Formula	Symmetry	Case	Theory	Remark	Result	experiment
Ta-Mo compound Ta5Mo2	-	(0001) surface slab, thickness ≈ 13 Å, indexed as {111} in the underlying cubic cell	vdW-DF-C09	-	mean density of states in a window of roughly ±0.2 eV centred on EF 1.114 states/eV per atom	-
zinc-blende beryllium polonide(110) surface	-	d_slab = 8.2 Å	LAK	doubtful: it includes the strain energy of another functional's geometry	surface energy γ 0.34 J m⁻²	-
24R-silicon carbide	-	-	WC	-	calculated width of the largest electronic gap close to EF 1.631 eV; calculated HOMO-LUMO energy gap ΔEHL 1.631 eV	band gap 2.73 eV (24R, indirect, exciton energy gap, free-exciton binding energy not added, low temperature, optical absorption and luminescence)
Si2SeS	P1	-	mTASK	-	harmonic mean of the directional hole effective masses 0.540 mₑ	-